Relaxed structures from a DFT study of Ti substituting for Si at the coincidence interface of tetragonal MoSi2(110) with Ta-terminated WC-type TaN(0001)

They can include metastable forms and reference structures, such as a clean host or a free molecule. Learned potentials proposed many of the starting structures, and made any amorphous part.

A periodic cell (Mo24N27Si47Ta36Ti), relaxed in r2SCAN with the first 30 atoms held:
135
Lattice="9.0347 0 0 4.4959 7.8367 0 -0.1181 0.2051 24.6637" pbc="T T T"
Si 6.396 1.415 0.064
Si 6.456 6.654 0.063
N 3.025 5.264 20.648
N 9.002 5.301 20.585
N 1.533 2.676 20.651
N 4.552 2.669 20.668
N 7.564 2.652 20.658
N 6.036 5.262 20.691
N 4.522 7.891 20.704
N 7.547 7.896 20.689
N 10.575 7.888 20.663
Ta 10.449 4.485 22.004
Ta 9.118 1.787 22.111
Ta 3.07 1.867 22.112
Ta 4.491 4.326 22.139
Ta 7.537 4.374 22.051
Ta 9.072 7.039 22.062
Ta 12.073 6.965 22.113
Ta 6.097 1.79 22.206
Ta 6.049 6.993 22.217
Si 8.618 5.545 24.273
Si 1.763 1.58 24.407
Si 4.114 2.877 24.397
Si 8.509 3.006 24.384
Si 4.082 5.661 24.409
Si 10.723 6.897 24.375
Mo 4.014 0.326 24.519
Mo 8.524 0.362 24.508
Mo 10.94 4.186 24.495
Mo 6.291 4.3 24.497
Si 9.834 3.402 2.027
Si 0.774 0.79 2.071
Si 5.269 0.769 2.141
Mo 3.042 2.083 2.086
Mo 7.564 2.112 2.088
Si 5.292 3.407 2.063
Si 3.033 4.697 2.052
Si 7.552 4.705 2.058
Mo 5.275 6.01 2.102
Mo 9.815 6.002 2.053
Si 7.566 7.329 2.142
Si 12.06 7.321 2.07
Mo 8.696 0.14 4.338
Si 1.927 1.454 4.344
Si 4.145 2.737 4.342
Mo 6.422 4.052 4.338
Mo 10.939 4.054 4.342
Si 8.699 5.361 4.311
Si 10.929 6.656 4.311
Mo 4.175 0.128 4.361
Si 6.45 1.449 4.358
Si 8.689 2.741 4.356
Si 4.165 5.365 4.36
Si 6.399 6.662 4.362
Si 7.491 4.67 6.519
Mo 9.852 6.043 6.54
Si 0.789 0.787 6.605
Si 5.292 0.795 6.625
Mo 3.038 2.087 6.62
Mo 7.56 2.081 6.607
Si 5.288 3.394 6.608
Si 9.82 3.422 6.648
Si 3.037 4.69 6.612
Mo 5.285 6.016 6.609
Si 12.092 7.332 6.593
Si 7.565 7.31 6.659
Ti 8.679 5.327 8.708
Si 10.905 6.647 8.823
Mo 8.703 0.125 8.87
Mo 4.173 0.177 8.913
Si 6.426 1.431 8.889
Si 1.921 1.45 8.938
Si 4.154 2.742 8.921
Si 8.669 2.689 8.928
Mo 6.384 4.018 8.879
Mo 10.973 4.045 8.879
Si 4.169 5.352 8.89
Si 6.389 6.67 8.939
Si 7.543 4.76 10.905
Si 12.015 7.3 10.904
Mo 7.547 2.017 11.142
Mo 3.019 2.232 11.141
Mo 9.77 5.992 11.122
Si 5.391 3.38 11.237
Si 9.717 3.42 11.209
Si 2.994 4.796 11.236
Mo 5.287 5.987 11.153
Si 0.805 0.711 11.267
Si 5.27 0.7 11.259
Si 7.555 7.371 11.349
Ta 7.53 4.429 13.408
Ta 12.077 7.065 13.425
Ta 6.011 1.835 13.521
Ta 9.085 1.85 13.525
Ta 4.439 4.407 13.493
Ta 10.633 4.399 13.518
Ta 3.042 1.657 13.63
Ta 6.003 7.026 13.583
Ta 9.073 7.03 13.571
N 7.55 2.662 14.928
N 6.024 5.282 14.943
N 9.057 5.281 14.94
N 1.54 2.662 14.983
N 4.526 2.67 14.983
N 3.033 5.284 14.96
N 7.534 7.835 15.049
N 4.519 7.906 14.971
N 10.558 7.914 14.967
Ta 3.035 1.786 16.416
Ta 6.046 1.8 16.386
Ta 9.06 1.799 16.384
Ta 4.535 4.406 16.376
Ta 7.544 4.405 16.351
Ta 10.556 4.407 16.368
Ta 6.03 7.011 16.412
Ta 9.048 7.012 16.398
Ta 12.058 7.027 16.367
N 1.526 2.664 17.816
N 4.547 2.665 17.83
N 7.548 2.664 17.808
N 3.03 5.284 17.802
N 6.036 5.276 17.816
N 9.043 5.273 17.793
N 4.523 7.887 17.824
N 7.53 7.885 17.839
N 10.558 7.895 17.816
Ta 9.064 1.792 19.249
Ta 7.538 4.407 19.22
Ta 10.551 4.41 19.216
Ta 9.041 7.025 19.234
Ta 12.061 7.016 19.246
Ta 3.037 1.793 19.264
Ta 6.056 1.792 19.264
Ta 4.535 4.408 19.255
Ta 6.032 7.018 19.282

A slab (Mo24N27Si47Ta36Ti), relaxed in r2SCAN with the first 30 atoms held:
135
Lattice="9.0347 0 0 4.4959 7.8367 0 0 0 35.28" pbc="T T F"
N 6.079 0.051 13.647
N 7.564 2.652 13.641
N 10.568 2.676 13.634
N 3.025 5.264 13.631
N 9.002 5.301 13.569
N 3.051 0.059 13.673
N 9.061 0.054 13.688
N 4.552 2.669 13.652
N 6.036 5.262 13.674
Ta 7.537 4.374 15.035
Ta 10.449 4.485 14.988
Ta 9.072 7.039 15.046
Ta 9.118 1.787 15.095
Ta 3.07 1.867 15.096
Ta 4.491 4.326 15.123
Ta 12.073 6.965 15.097
Ta 6.097 1.79 15.19
Ta 6.049 6.993 15.201
Si 8.618 5.545 17.257
Si 1.763 1.58 17.391
Si 4.114 2.877 17.381
Si 8.509 3.006 17.367
Si 4.082 5.661 17.393
Si 10.723 6.897 17.359
Mo 4.014 0.326 17.503
Mo 8.524 0.362 17.492
Mo 10.94 4.186 17.479
Mo 6.291 4.3 17.481
Si 6.278 1.62 17.712
Si 6.337 6.859 17.71
Ta 3.038 1.795 6.507
Ta 6.049 1.796 6.507
Ta 9.061 1.794 6.506
Ta 4.537 4.408 6.507
Ta 7.546 4.408 6.503
Ta 10.56 4.407 6.5
Ta 6.034 7.02 6.509
Ta 9.046 7.021 6.503
Ta 12.059 7.02 6.506
N 0.031 0.053 7.975
N 3.039 0.054 7.973
N 6.054 0.055 7.971
N 1.529 2.664 7.97
N 4.541 2.666 7.975
N 7.551 2.664 7.971
N 3.03 5.279 7.97
N 6.037 5.28 7.973
N 9.05 5.279 7.965
Ta 10.559 4.407 9.349
Ta 3.037 1.795 9.363
Ta 6.049 1.794 9.364
Ta 9.06 1.793 9.361
Ta 4.535 4.407 9.363
Ta 7.545 4.407 9.353
Ta 6.033 7.02 9.369
Ta 9.045 7.021 9.354
Ta 12.058 7.02 9.361
N 0.035 0.051 10.81
N 3.034 0.054 10.807
N 6.056 0.059 10.802
N 1.53 2.661 10.796
N 4.545 2.662 10.811
N 7.548 2.659 10.801
N 3.031 5.278 10.796
N 6.034 5.284 10.806
N 9.046 5.28 10.782
Ta 3.037 1.793 12.238
Ta 6.055 1.791 12.248
Ta 9.066 1.792 12.231
Ta 4.535 4.407 12.24
Ta 7.538 4.409 12.208
Ta 10.551 4.409 12.199
Ta 9.039 7.026 12.212
Ta 12.061 7.015 12.232
Ta 6.034 7.02 12.259
Si 0.653 0.996 19.725
Mo 2.922 2.289 19.724
Mo 7.447 2.316 19.731
Si 5.176 3.614 19.725
Si 9.712 3.608 19.68
Si 2.914 4.904 19.703
Si 7.436 4.913 19.718
Mo 5.153 6.217 19.745
Mo 9.692 6.206 19.698
Si 11.935 7.523 19.73
Si 5.151 0.975 19.791
Si 7.444 7.532 19.794
Mo 4.056 0.335 21.996
Mo 8.566 0.342 21.987
Si 1.802 1.656 21.995
Si 6.322 1.655 22.009
Si 4.033 2.947 21.993
Si 8.561 2.95 22.004
Mo 6.305 4.259 21.985
Mo 10.819 4.26 21.977
Si 4.044 5.567 22.013
Si 8.573 5.566 21.999
Si 6.279 6.863 22.013
Si 10.8 6.858 21.989
Mo 2.923 2.295 24.244
Mo 7.432 2.296 24.248
Si 9.705 3.612 24.25
Mo 5.166 6.217 24.245
Mo 9.683 6.221 24.246
Si 0.655 0.986 24.268
Si 5.171 0.986 24.279
Si 5.177 3.609 24.267
Si 2.905 4.907 24.255
Si 7.419 4.907 24.268
Si 7.435 7.53 24.278
Si 11.944 7.524 24.267
Mo 4.044 0.334 26.514
Mo 8.577 0.336 26.494
Si 1.801 1.66 26.537
Si 6.341 1.664 26.547
Si 8.55 2.944 26.51
Mo 6.302 4.265 26.494
Mo 10.822 4.259 26.461
Si 4.049 5.57 26.523
Si 8.574 5.565 26.537
Si 4.049 2.936 26.594
Si 6.292 6.869 26.553
Si 10.799 6.88 26.594
Mo 2.865 2.336 28.721
Mo 7.488 2.329 28.709
Si 9.723 3.623 28.669
Si 2.912 4.911 28.734
Mo 5.169 6.218 28.667
Mo 9.69 6.151 28.721
Si 0.659 0.943 28.751
Si 7.383 4.932 28.751
Ti 5.205 1.006 28.891
Si 5.21 3.648 28.903
Si 7.461 7.546 28.908
Si 11.995 7.532 28.903

A slab (Mo24N27Si47Ta36Ti), relaxed in r2SCAN with the first 30 atoms held:
135
Lattice="9.0347 0 0 4.4959 7.8367 0 0 0 35.28" pbc="T T F"
N 6.079 0.051 13.647
N 7.564 2.652 13.641
N 10.568 2.676 13.634
N 3.025 5.264 13.631
N 9.002 5.301 13.569
N 3.051 0.059 13.673
N 9.061 0.054 13.688
N 4.552 2.669 13.652
N 6.036 5.262 13.674
Ta 7.537 4.374 15.035
Ta 10.449 4.485 14.988
Ta 9.072 7.039 15.046
Ta 9.118 1.787 15.095
Ta 3.07 1.867 15.096
Ta 4.491 4.326 15.123
Ta 12.073 6.965 15.097
Ta 6.097 1.79 15.19
Ta 6.049 6.993 15.201
Si 8.618 5.545 17.257
Si 1.763 1.58 17.391
Si 4.114 2.877 17.381
Si 8.509 3.006 17.367
Si 4.082 5.661 17.393
Si 10.723 6.897 17.359
Mo 4.014 0.326 17.503
Mo 8.524 0.362 17.492
Mo 10.94 4.186 17.479
Mo 6.291 4.3 17.481
Si 6.278 1.62 17.712
Si 6.337 6.859 17.71
Ta 3.038 1.795 6.507
Ta 6.049 1.796 6.507
Ta 9.061 1.794 6.506
Ta 4.537 4.408 6.507
Ta 7.546 4.408 6.502
Ta 10.56 4.407 6.5
Ta 6.034 7.02 6.509
Ta 9.046 7.021 6.503
Ta 12.059 7.02 6.506
N 0.031 0.053 7.975
N 3.039 0.054 7.973
N 6.055 0.055 7.971
N 1.529 2.664 7.97
N 4.541 2.665 7.975
N 7.551 2.664 7.971
N 3.03 5.279 7.97
N 6.037 5.28 7.973
N 9.05 5.279 7.965
Ta 10.559 4.407 9.349
Ta 3.037 1.795 9.363
Ta 6.049 1.794 9.364
Ta 9.06 1.793 9.361
Ta 4.536 4.407 9.363
Ta 7.545 4.407 9.353
Ta 6.033 7.02 9.369
Ta 9.045 7.021 9.354
Ta 12.058 7.02 9.361
N 0.035 0.051 10.81
N 3.034 0.054 10.807
N 6.056 0.059 10.802
N 1.53 2.661 10.796
N 4.545 2.662 10.811
N 7.548 2.659 10.801
N 3.031 5.278 10.796
N 6.034 5.284 10.806
N 9.047 5.28 10.782
Ta 3.037 1.793 12.238
Ta 6.056 1.791 12.248
Ta 9.066 1.792 12.231
Ta 4.535 4.407 12.24
Ta 7.538 4.409 12.208
Ta 10.551 4.409 12.199
Ta 9.039 7.026 12.212
Ta 12.061 7.015 12.232
Ta 6.034 7.02 12.259
Si 0.653 0.996 19.724
Mo 2.924 2.287 19.726
Mo 7.447 2.316 19.732
Si 5.177 3.615 19.726
Si 9.712 3.608 19.681
Si 2.914 4.903 19.701
Si 7.436 4.913 19.717
Mo 5.153 6.217 19.744
Mo 9.692 6.208 19.701
Si 11.936 7.524 19.731
Si 5.152 0.976 19.791
Si 7.444 7.533 19.793
Mo 4.056 0.335 22.006
Mo 8.568 0.343 21.987
Si 1.797 1.658 21.993
Si 6.328 1.659 22.013
Si 4.032 2.951 21.989
Si 8.562 2.951 22.009
Mo 6.306 4.261 21.986
Mo 10.816 4.258 21.974
Si 4.044 5.568 22.008
Si 8.572 5.562 21.996
Si 6.279 6.863 22.011
Si 10.802 6.855 21.986
Mo 2.921 2.309 24.24
Mo 5.142 6.203 24.233
Mo 9.694 6.213 24.242
Si 0.67 0.968 24.288
Si 5.18 0.992 24.275
Mo 7.443 2.304 24.252
Si 5.181 3.601 24.256
Si 9.698 3.609 24.257
Si 2.897 4.903 24.256
Si 7.41 4.929 24.288
Si 7.447 7.537 24.265
Si 11.938 7.532 24.255
Mo 4.083 0.357 26.533
Mo 8.528 0.351 26.504
Si 1.816 1.692 26.549
Si 6.331 1.659 26.549
Mo 6.29 4.216 26.504
Mo 10.825 4.262 26.505
Si 4.045 5.568 26.547
Si 8.609 5.563 26.549
Si 4.032 2.947 26.556
Si 8.553 2.946 26.553
Ti 6.296 6.872 26.613
Si 10.8 6.86 26.556
Mo 2.908 2.32 28.715
Mo 7.452 2.308 28.706
Mo 9.697 6.197 28.715
Si 0.667 0.939 28.758
Si 5.167 0.984 28.804
Si 5.205 3.605 28.794
Si 9.712 3.617 28.799
Si 2.875 4.89 28.806
Si 7.384 4.941 28.758
Mo 5.132 6.197 28.76
Si 11.955 7.55 28.794
Si 7.483 7.559 28.908

A slab (Mo24N27Si47Ta36Ti), relaxed in r2SCAN with the first 30 atoms held:
135
Lattice="9.0347 0 0 4.4959 7.8367 0 0 0 35.28" pbc="T T F"
N 6.079 0.051 13.647
N 7.564 2.652 13.641
N 10.568 2.676 13.634
N 3.025 5.264 13.631
N 9.002 5.301 13.569
N 3.051 0.059 13.673
N 9.061 0.054 13.688
N 4.552 2.669 13.652
N 6.036 5.262 13.674
Ta 7.537 4.374 15.035
Ta 10.449 4.485 14.988
Ta 9.072 7.039 15.046
Ta 9.118 1.787 15.095
Ta 3.07 1.867 15.096
Ta 4.491 4.326 15.123
Ta 12.073 6.965 15.097
Ta 6.097 1.79 15.19
Ta 6.049 6.993 15.201
Si 8.618 5.545 17.257
Si 1.763 1.58 17.391
Si 4.114 2.877 17.381
Si 8.509 3.006 17.367
Si 4.082 5.661 17.393
Si 10.723 6.897 17.359
Mo 4.014 0.326 17.503
Mo 8.524 0.362 17.492
Mo 10.94 4.186 17.479
Mo 6.291 4.3 17.481
Si 6.278 1.62 17.712
Si 6.337 6.859 17.71
Ti 4.53 0.93 4.497
Ta 3.006 1.813 6.537
Ta 6.078 1.812 6.535
Ta 9.06 1.805 6.503
Ta 4.537 4.428 6.48
Ta 7.556 4.401 6.5
Ta 10.55 4.402 6.498
Ta 6.018 7.01 6.482
Ta 9.046 6.985 6.531
Ta 12.077 7.009 6.48
N 0.031 0.05 7.961
N 3.036 0.051 7.96
N 6.059 0.052 7.958
N 4.542 2.67 7.962
N 7.578 2.679 7.982
N 10.536 2.679 7.981
N 9.05 5.247 7.976
N 3.032 5.28 7.957
N 6.035 5.281 7.96
Ta 3.036 1.795 9.367
Ta 6.05 1.795 9.368
Ta 9.06 1.79 9.365
Ta 4.536 4.406 9.358
Ta 7.542 4.408 9.357
Ta 10.562 4.409 9.353
Ta 6.034 7.02 9.363
Ta 9.045 7.019 9.359
Ta 12.057 7.02 9.356
N 0.035 0.048 10.808
N 3.034 0.053 10.805
N 6.057 0.059 10.801
N 1.529 2.662 10.797
N 4.545 2.663 10.81
N 7.549 2.659 10.802
N 3.033 5.28 10.794
N 6.032 5.285 10.804
N 9.047 5.279 10.783
Ta 3.037 1.793 12.238
Ta 6.056 1.791 12.248
Ta 9.066 1.792 12.232
Ta 4.535 4.408 12.238
Ta 7.538 4.409 12.209
Ta 10.551 4.409 12.2
Ta 9.04 7.026 12.212
Ta 12.062 7.015 12.231
Ta 6.033 7.02 12.258
Si 0.653 0.996 19.726
Mo 2.922 2.288 19.721
Mo 7.447 2.316 19.729
Si 5.175 3.614 19.725
Si 9.711 3.607 19.682
Si 2.914 4.903 19.704
Si 7.436 4.913 19.72
Mo 5.152 6.217 19.743
Mo 9.691 6.206 19.695
Si 11.934 7.523 19.73
Si 5.152 0.976 19.793
Si 7.443 7.531 19.793
Mo 4.056 0.335 21.994
Mo 8.567 0.343 21.984
Si 1.802 1.657 21.993
Si 6.325 1.656 22.011
Si 4.033 2.948 21.995
Si 8.561 2.95 22.011
Mo 6.306 4.259 21.982
Mo 10.818 4.259 21.973
Si 4.042 5.566 22.012
Si 8.574 5.565 21.996
Si 6.28 6.863 22.013
Si 10.801 6.857 21.992
Mo 2.917 2.305 24.237
Mo 5.162 6.214 24.234
Mo 9.69 6.21 24.238
Si 0.657 0.989 24.259
Si 5.175 0.988 24.267
Mo 7.433 2.297 24.253
Si 5.178 3.606 24.271
Si 9.702 3.61 24.267
Si 2.898 4.902 24.262
Si 7.423 4.906 24.258
Si 7.437 7.53 24.287
Si 11.941 7.525 24.27
Mo 4.028 0.324 26.454
Mo 8.578 0.335 26.483
Si 1.811 1.658 26.55
Mo 6.303 4.265 26.483
Mo 10.817 4.256 26.496
Si 4.042 5.565 26.52
Si 8.578 5.573 26.55
Si 6.289 6.866 26.516
Si 6.304 1.642 26.589
Si 4.052 2.914 26.577
Si 8.538 2.936 26.551
Si 10.782 6.892 26.577
Mo 5.185 6.227 28.642
Si 0.653 0.957 28.749
Mo 2.919 2.325 28.719
Mo 7.426 2.292 28.709
Si 9.704 3.612 28.735
Si 7.394 4.918 28.75
Mo 9.708 6.203 28.719
Si 7.445 7.536 28.718
Si 5.19 3.662 28.784
Si 2.938 4.925 28.752
Si 11.997 7.507 28.784

A slab (Mo24N27Si47Ta36Ti, net moment 1.1 μB), relaxed in r2SCAN with the first 30 atoms held:
135
Lattice="9.0347 0 0 4.4959 7.8367 0 0 0 35.28" pbc="T T F"
N 6.079 0.051 13.647
N 7.564 2.652 13.641
N 10.568 2.676 13.634
N 3.025 5.264 13.631
N 9.002 5.301 13.569
N 3.051 0.059 13.673
N 9.061 0.054 13.688
N 4.552 2.669 13.652
N 6.036 5.262 13.674
Ta 7.537 4.374 15.035
Ta 10.449 4.485 14.988
Ta 9.072 7.039 15.046
Ta 9.118 1.787 15.095
Ta 3.07 1.867 15.096
Ta 4.491 4.326 15.123
Ta 12.073 6.965 15.097
Ta 6.097 1.79 15.19
Ta 6.049 6.993 15.201
Si 8.618 5.545 17.257
Si 1.763 1.58 17.391
Si 4.114 2.877 17.381
Si 8.509 3.006 17.367
Si 4.082 5.661 17.393
Si 10.723 6.897 17.359
Mo 4.014 0.326 17.503
Mo 8.524 0.362 17.492
Mo 10.94 4.186 17.479
Mo 6.291 4.3 17.481
Si 6.278 1.62 17.712
Si 6.337 6.859 17.71
Ti 4.54 0.927 4.464
Ta 3.013 1.809 6.528
Ta 6.072 1.809 6.527
Ta 9.06 1.797 6.504
Ta 4.536 4.422 6.483
Ta 7.548 4.406 6.5
Ta 10.557 4.406 6.498
Ta 6.021 7.013 6.485
Ta 9.045 6.993 6.523
Ta 12.072 7.012 6.482
N 0.031 0.052 7.962
N 3.036 0.052 7.962
N 6.058 0.052 7.96
N 4.541 2.669 7.964
N 7.572 2.676 7.979
N 10.543 2.676 7.978
N 3.03 5.279 7.958
N 6.036 5.28 7.961
N 9.05 5.254 7.973
Ta 3.037 1.795 9.368
Ta 6.049 1.795 9.369
Ta 9.06 1.792 9.364
Ta 4.536 4.406 9.357
Ta 7.544 4.407 9.356
Ta 10.56 4.408 9.352
Ta 6.034 7.02 9.363
Ta 9.045 7.02 9.36
Ta 12.057 7.02 9.356
N 0.035 0.049 10.808
N 3.034 0.053 10.805
N 6.057 0.058 10.801
N 1.529 2.662 10.797
N 4.545 2.663 10.81
N 7.549 2.659 10.803
N 3.032 5.279 10.794
N 6.032 5.285 10.804
N 9.047 5.279 10.783
Ta 3.037 1.793 12.238
Ta 6.056 1.791 12.248
Ta 9.066 1.792 12.232
Ta 4.535 4.408 12.238
Ta 7.538 4.409 12.209
Ta 10.551 4.409 12.2
Ta 9.039 7.026 12.212
Ta 12.062 7.015 12.23
Ta 6.033 7.02 12.258
Si 0.653 0.995 19.725
Mo 2.922 2.288 19.722
Mo 7.448 2.316 19.729
Si 5.175 3.614 19.725
Si 9.711 3.607 19.682
Si 2.914 4.903 19.704
Si 7.436 4.913 19.719
Mo 5.152 6.217 19.743
Mo 9.692 6.206 19.696
Si 11.934 7.523 19.73
Si 5.152 0.976 19.793
Si 7.443 7.531 19.793
Mo 4.056 0.334 21.994
Mo 8.567 0.343 21.983
Si 1.802 1.657 21.993
Si 6.325 1.657 22.011
Si 4.033 2.948 21.995
Si 8.562 2.95 22.011
Mo 6.306 4.259 21.982
Mo 10.819 4.259 21.973
Si 4.042 5.565 22.012
Si 8.575 5.565 21.997
Si 6.281 6.863 22.013
Si 10.801 6.856 21.992
Mo 2.917 2.305 24.238
Mo 5.162 6.214 24.233
Mo 9.69 6.21 24.239
Si 0.657 0.989 24.259
Si 5.175 0.987 24.268
Mo 7.433 2.296 24.253
Si 5.178 3.605 24.27
Si 9.702 3.609 24.267
Si 2.898 4.902 24.262
Si 7.423 4.906 24.258
Si 7.436 7.53 24.287
Si 11.941 7.525 24.27
Mo 4.028 0.323 26.454
Mo 8.577 0.335 26.482
Mo 6.301 4.264 26.483
Mo 10.817 4.255 26.496
Si 4.041 5.564 26.519
Si 6.288 6.865 26.515
Si 6.303 1.641 26.589
Si 1.81 1.657 26.551
Si 4.051 2.913 26.578
Si 8.538 2.936 26.551
Si 8.577 5.572 26.55
Si 10.782 6.891 26.578
Mo 5.185 6.226 28.641
Mo 2.918 2.324 28.72
Mo 7.426 2.291 28.708
Si 9.704 3.61 28.735
Mo 9.707 6.202 28.72
Si 7.444 7.535 28.718
Si 0.652 0.956 28.75
Si 5.189 3.66 28.785
Si 2.938 4.924 28.752
Si 7.393 4.917 28.75
Si 11.996 7.506 28.785
